Calculated properties

According to PBE0, a neutral Vac_N center (5-fold site) in monoclinic NaSi₂N₃ (space group #8) (36 atoms/cell) (remark: doubtful) has a calculated widest gap near the Fermi level of 2.426 eV.

At the DFT (r2SCAN) level, a neutral Ga vacancy (6-fold site) in GaAlO3 (space group R3m) (40-atom cell) shows a net spin moment of the cell of 3 μB and a largest spin moment on one atom of 0.320 μB.

At the DFT (PBEsol) level, Au substituting for Ge in α-GeTe (space group R3m) (under -1.6% of biaxial strain in the (0001) plane, 25% Au) shows a lattice constant a of 4.096 Å, a lattice constant c of 10.28 Å, a mean distance from the doped site to its 6 nearest neighbours of 2.921 Å and a change in volume per atom of -2.805 %.

According to DFT (PBE), a neutral Oᵢ center in cubic SrPt₂ (space group #227) (24-atom host supercell, Pt-rich regime) has a formation energy of -0.37 eV.